First-principles data

formula  case  theory  remark  result
a-Si$_{3}$N$_{4}$ with 4.3 NH$_{2}$/nm² and 4.3 NH/nm²  reaction [C3H4F3S]* + MoCl5 → Cl* + [C3H4F3S]MoCl4 at a full inhibitor layer of CF3C2H4SH (bound by CF3C2H4SH + NH2* → C3H4SF3* + NH3; 3.4 per nm²), less one molecule per cell,, lateral cell area 1.16 nm², under 10 Pa of gas  transition-state theory on optB88-vdW//r2SCAN+rVV10  not checked against measurements; its edge-sharing tetrahedra may be unusually reactive; one patch of a glass that a learned potential made; the reference layer relaxed to a lower form; the slab has a lower form; with estimated vibrations  log10[k(400 °C)/s⁻¹] for the adsorbed precursor state reacting 4.4
bare W(110) surface  reaction PhCOOH → C7H5O2* + H* (by C-H scission; PhCOOH = benzoic acid), lateral cell area 1.13 nm², under 10 Pa of gas  transition-state theory on rev-vdW-DF2//r2SCAN+rVV10  this method missed its lab check on sticking probabilities; with estimated vibrations  log10[k(250 °C)/s⁻¹] for the adsorbed precursor state reacting 5.5
amorphous Al2O3 with 7.2 OH per nm²  reaction Hf(NEtMe)4 → Hf(NEtMe)3* + NEtMe* (Hf(NEtMe)4 = tetrakis(ethylmethylamido)hafnium), 2.22 nm² cell, gas at 10 Pa  transition-state theory on optB88-vdW//r2SCAN+rVV10  r2SCAN+rVV10 missed its lab check on sticking probabilities; includes a surface proton's move; one patch of a glass that a learned potential made; the slab has a lower form; with estimated vibrations  log10[k(250 °C)/s⁻¹] for the adsorbed precursor state reacting 5.1
amorphous SiO$_{2}$ surface with an OH density of 4.1 nm⁻²  reaction Mo(CO)6 → Mo(CO)5* + CO at a full inhibitor layer of butyltrihydroxysilane (bound by Si(nBu)(OH)3 + H* → SiC4H11O2* + H2O; 2.8 per nm²), less one molecule per cell,, lateral cell area 1.45 nm², under 10 Pa of gas  transition-state theory on HSE06-D3(BJ)//r2SCAN+rVV10  not checked against measurements; an unconfirmed saddle; one patch of a glass that a learned potential made; the slab has a lower form; with estimated vibrations  log10[k(250 °C)/s⁻¹] for the adsorbed precursor state reacting -0.9